## LiInS2 [Pna21]
r2SCAN results
rms displacement at 298 K (S, a): 0.116 Å
rms displacement at 298 K (S, b): 0.115 Å
rms displacement at 298 K (S, c): 0.115 Å

## Y2HfO5 [Pnma]
r2SCAN results
rms displacement at 298 K (Y, a): 0.069 Å
rms displacement at 298 K (Y, b): 0.063 Å
rms displacement at 298 K (Y, c): 0.066 Å
rms displacement at 298 K (Hf, a): 0.058 Å
rms displacement at 298 K (Hf, b): 0.054 Å
rms displacement at 298 K (Hf, c): 0.060 Å

## zinc selenite [Pbca, #61]
r2SCAN results
rms displacement at 298 K (O, a): 0.097 Å
rms displacement at 298 K (O, b): 0.100 Å
rms displacement at 298 K (O, c): 0.129 Å

## GaInO6Zn3 [R3m, #160]
r2SCAN results
rms displacement at 298 K (O, c): 0.077 Å
rms displacement at 298 K (O, perpendicular to c): 0.077 Å

## CuGd2KSe4 [Cmcm, #63]
r2SCAN+rVV10 results
rms displacement at 298 K (K, a): 0.115 Å
rms displacement at 298 K (K, b): 0.120 Å
rms displacement at 298 K (K, c): 0.170 Å
rms displacement at 298 K (Gd, a): 0.083 Å
rms displacement at 298 K (Gd, b): 0.095 Å
rms displacement at 298 K (Gd, c): 0.094 Å

## CdAl4As4S [R3m]
r2SCAN results
rms displacement at 298 K (S, c): 0.088 Å
rms displacement at 298 K (S, perpendicular to c): 0.109 Å

## IrF3 [R-3c]
r2SCAN results
rms displacement at 298 K (Ir, c): 0.071 Å
rms displacement at 298 K (Ir, perpendicular to c): 0.074 Å
rms displacement at 298 K (F, c): 0.113 Å
rms displacement at 298 K (F, perpendicular to c): 0.099 Å

## BCaO4Sc [Pnma, #62]
r2SCAN results
rms displacement at 298 K (Ca, a): 0.071 Å
rms displacement at 298 K (Ca, b): 0.076 Å
rms displacement at 298 K (Ca, c): 0.086 Å
rms displacement at 298 K (Sc, a): 0.069 Å
rms displacement at 298 K (Sc, b): 0.069 Å
rms displacement at 298 K (Sc, c): 0.091 Å

## Li4Sr3Si2N6 [C2/m]
r2SCAN results
rms displacement at 298 K (Si, a): 0.062 Å
rms displacement at 298 K (Si, b): 0.060 Å
rms displacement at 298 K (Si, c): 0.063 Å
rms displacement at 298 K (N, a): 0.077 Å
rms displacement at 298 K (N, b): 0.082 Å
rms displacement at 298 K (N, c): 0.075 Å

## O5Sc2V [P1, #1]
r2SCAN+U results
rms displacement at 298 K (Sc, a): 0.073 Å
rms displacement at 298 K (Sc, b): 0.072 Å
rms displacement at 298 K (Sc, c): 0.068 Å
rms displacement at 298 K (V, a): 0.061 Å
rms displacement at 298 K (V, b): 0.064 Å
rms displacement at 298 K (V, c): 0.060 Å

## B3H18LiMgN2 [P63/m, #176]
r2SCAN results
rms displacement at 298 K (N, c): 0.151 Å
rms displacement at 298 K (N, perpendicular to c): 0.189 Å
rms displacement at 298 K (H, c): 0.254 Å
rms displacement at 298 K (H, perpendicular to c): 0.254 Å

## CdHg2S4Zn [I-42m, #121]
r2SCAN results
rms displacement at 298 K (Hg, c): 0.162 Å
rms displacement at 298 K (Hg, perpendicular to c): 0.167 Å
rms displacement at 298 K (Cd, c): 0.137 Å
rms displacement at 298 K (Cd, perpendicular to c): 0.134 Å
rms displacement at 298 K (Zn, c): 0.119 Å
rms displacement at 298 K (Zn, perpendicular to c): 0.122 Å

## BaCuErS3 [Cmcm, #63]
r2SCAN results
rms displacement at 298 K (Ba, a): 0.084 Å
rms displacement at 298 K (Ba, b): 0.096 Å
rms displacement at 298 K (Ba, c): 0.130 Å
rms displacement at 298 K (Er, a): 0.078 Å
rms displacement at 298 K (Er, b): 0.090 Å
rms displacement at 298 K (Er, c): 0.077 Å

## AsSbSnZn [I212121, #24]
r2SCAN+rVV10 results
rms displacement at 298 K (Zn, a): 0.122 Å
rms displacement at 298 K (Zn, b): 0.123 Å
rms displacement at 298 K (Zn, c): 0.119 Å
rms displacement at 298 K (Sn, a): 0.107 Å
rms displacement at 298 K (Sn, b): 0.107 Å
rms displacement at 298 K (Sn, c): 0.105 Å

## Al2CS [I-42d, #122]
r2SCAN results
rms displacement at 298 K (Al, c): 0.073 Å
rms displacement at 298 K (Al, perpendicular to c): 0.071 Å
rms displacement at 298 K (C, c): 0.068 Å
rms displacement at 298 K (C, perpendicular to c): 0.071 Å
rms displacement at 298 K (S, c): 0.074 Å
rms displacement at 298 K (S, perpendicular to c): 0.068 Å

## NiO6SnTe [P-31c, #163]
r2SCAN+U results
rms displacement at 298 K (O, c): 0.073 Å
rms displacement at 298 K (O, perpendicular to c): 0.067 Å

## CuDyOSe [P4/nmm, #129]
r2SCAN results
rms displacement at 298 K (Se, c): 0.091 Å
rms displacement at 298 K (Se, perpendicular to c): 0.097 Å

## CaGeO5Si [C2/c, #15]
r2SCAN results
rms displacement at 298 K (Ca, a): 0.091 Å
rms displacement at 298 K (Ca, b): 0.063 Å
rms displacement at 298 K (Ca, c): 0.113 Å
rms displacement at 298 K (Ge, a): 0.059 Å
rms displacement at 298 K (Ge, b): 0.056 Å
rms displacement at 298 K (Ge, c): 0.052 Å

## CuMn2O8P2 [P-1, #2]
r2SCAN+U results
rms displacement at 298 K (P, a): 0.074 Å
rms displacement at 298 K (P, b): 0.076 Å
rms displacement at 298 K (P, c): 0.074 Å
rms displacement at 298 K (O, a): 0.097 Å
rms displacement at 298 K (O, b): 0.095 Å
rms displacement at 298 K (O, c): 0.098 Å

## Cd2Na4O10Si3 [C2/c, #15]
r2SCAN results
rms displacement at 298 K (Si, a): 0.080 Å
rms displacement at 298 K (Si, b): 0.074 Å
rms displacement at 298 K (Si, c): 0.077 Å
rms displacement at 298 K (O, a): 0.107 Å
rms displacement at 298 K (O, b): 0.104 Å
rms displacement at 298 K (O, c): 0.106 Å

## CeNbO4 [C2/c]
r2SCAN+U results
rms displacement at 298 K (O, a): 0.098 Å
rms displacement at 298 K (O, b): 0.096 Å
rms displacement at 298 K (O, c): 0.094 Å

## SnCl2·2H2O [P21/c]
r2SCAN+rVV10 results
rms displacement at 298 K (Sn, a): 0.154 Å
rms displacement at 298 K (Sn, b): 0.149 Å
rms displacement at 298 K (Sn, c): 0.159 Å
rms displacement at 298 K (O, a): 0.157 Å
rms displacement at 298 K (O, b): 0.150 Å
rms displacement at 298 K (O, c): 0.150 Å

## Mg5O6V [C2/m, #12]
r2SCAN+U results
rms displacement at 298 K (Mg, a): 0.063 Å
rms displacement at 298 K (Mg, b): 0.064 Å
rms displacement at 298 K (Mg, c): 0.064 Å
rms displacement at 298 K (V, a): 0.054 Å
rms displacement at 298 K (V, b): 0.053 Å
rms displacement at 298 K (V, c): 0.054 Å

## AgGaSe4Si [I-4, #82]
r2SCAN+rVV10 results
rms displacement at 298 K (Ag, c): 0.151 Å
rms displacement at 298 K (Ag, perpendicular to c): 0.148 Å
rms displacement at 298 K (Ga, c): 0.105 Å
rms displacement at 298 K (Ga, perpendicular to c): 0.114 Å
rms displacement at 298 K (Si, c): 0.097 Å
rms displacement at 298 K (Si, perpendicular to c): 0.096 Å